Formula	Space group	System	Method	Remark	Result
orthorhombic TaIrSi (tantalum iridium silicide)	Pnma	substitutional Ag on the Ir site (Ag_Ir), 25% Ag substitution	r2SCAN	-	N(E) within ~0.4 eV of E_F 0.415 states/eV per atom
tetragonal Y-Au-Ag-Ga compound Y2Au3AgGa4	P-4m2	-	PBEsol	-	N(E) within ~0.4 eV of E_F 0.476 states/eV per atom
NbS2 (niobium sulfide)	-	substitutional P on the S site (P_S) in a sheet, 1 of 24 replaced	r2SCAN+SOC	doubtful	workfunction 5.50 eV
orthorhombic FrLi2As (francium lithium arsenide)	Pmmn	-	BLYP	doubtful: the gap is so narrow that the bands may be inverted	harmonic average of the effective mass of holes over crystal directions 0.294 m_0
wurtz-stannite Ag2CdSiS4	-	substitutional Sb on the Cd site (Sb_Cd), 1 of 4 replaced	TASK	-	net spin magnetisation per cell 1 Bohr magnetons; maximum local spin moment 0.362 Bohr magnetons
Ag4TiSe4	I-42m	-	HSE06	-	calculated maximum bandgap in the neighbourhood of the Fermi energy 1.882 eV; calculated occupied-unoccupied gap 1.882 eV
211 MAX phase Ta2AlC	-	substitutional In on the Ta site (In_Ta), 1 of 16 replaced	r2SCAN	-	ΔE_sub 3.60 eV
trigonal NbS (niobium sulfide)	P3m1	substitutional Cr on the Nb site (Cr_Nb), 1 of 18 replaced	r2SCAN	-	cell parameter a 3.301 Å; unit-cell edge length c 3.312 Å; average distance from the impurity site to the 6 nearest atoms 2.518 Å; volume change per atom 0.026 %
orthorhombic SrCaMgP2 (strontium calcium magnesium phosphide)	Cmc2_1	(110) facet, 8.2 Å thick film	HSE06	-	average nearest-neighbor distance 2.642 Å; slab thickness d between the centres of the outermost atoms 7.503 Å; shortest nearest-neighbor distance 2.464 Å
trigonal Sc5Sb3S	P-31m	substitutional P on the S site (P_S), 1 of 6 replaced	r2SCAN	-	ΔE_sub 1.23 eV
cubic BAs	F-43m	substitutional Ni on the B site (Ni_B), 1 of 27 replaced	r2SCAN	-	cell parameter a 4.803 Å; average distance from the impurity site to the 4 nearest atoms 2.199 Å; volume change per atom 1.203 %
Zn4Se2TeS	Pm	-	B1WC	-	calculated energy gap 1.64 eV
tetragonal Sr-Rh-Ga compound SrRhGa3	I4mm	(100) facet, 6.5 Å thick film	r2SCAN+SOC	-	N(E) within ~0.2 eV of E_F 0.630 states/eV per atom
Ga3Al2PAs4	Cm	(010) surface, 6.0 Å film	LDA	doubtful: it includes the strain energy of another functional's geometry	surface energy per unit area 0.92 J/m^2
rhombohedral Ta6VC7 (tantalum vanadium carbide)	R-3m	-	BEEF-vdW	-	formation energy from the elements -0.59 eV per atom
tetragonal Sc-Ru-Pd compound Sc5RuPd4	P4/mmm	(110) facet, 9.1 Å thick film	BEEF-vdW	-	calculated energy gap 0.00 eV